Sc2Ag4In3 (P-3m1) by r2SCAN meta-GGA -> plasma frequency 3.72 eV, root-mean-square Fermi velocity 5.22 ×10⁵ m/s, resistivity–mean free path product (ρλ) 19.8 ×10⁻¹⁶ Ω m², minimum plasma energy ħω_p 3.56 eV, maximum plasma energy ħω_p 3.80 eV, ρλ product along the best axis 19.2 ×10⁻¹⁶ Ω m²